Computed values

At the r2SCAN meta-GGA level, LiN3Na2O6 (No. 44) (remark: doubtful: it includes the strain energy of another functional's geometry) shows a ΔE_mix vs. Imm2 NaNO2 and Imm2 LiNO2 of 9.462 meV atom⁻¹.